Task: estimate the r²SCAN result for a substitutional iron impurity at the titanium site in Ti<sub>3</sub>Sn [#221] (site fraction 1/24).
Answer: substitutional energy -0.10 eV

Task: estimate the WC result for a substitutional lead impurity at the gallium site in Au<sub>3</sub>Ag<sub>3</sub>Ga [#176] (site fraction 1/4).
Answer: DOS within ~0.4 eV of E<sub>F</sub> 0.293 states/eV per atom

Task: estimate the SevenNet-0 (machine-learned potential) result for Ruddlesden-Popper Sr2SnO4 [I4/mmm].
Answer: cell volume per atom 15.4 A^3/atom

Q: What does HSE06 give for neutral interstitial tin in SnZrGe<sub>2</sub>O<sub>7</sub> [#5] (calculated in a cell of 33 atoms)?
A: The largest displacement magnitude among host-lattice atoms is 1.655 Å.